Calculations on Br6 In2 K1 Sc1 [No. 146] (at 1.5 GPa) with DFT (PBEsol) yield a volume of 30.4 Å³ per atom.
Calculations on Ca2Ag2ZnNi7 [Pm] with DFT (r2SCAN) yield a volume of 14.1 Å³ per atom.
Calculations on Ba9 Ge4 O1 [No. 87] ([001] axis strained uniaxially by +1%) with hybrid DFT (HSE06) yield a volume of 36.5 Å³ per atom.
With DFT (PBEsol), we obtain for Na2MgHgF6 [R3] (R3 order with 100% unlike pairs) a volume of 13.4 Å³ per atom.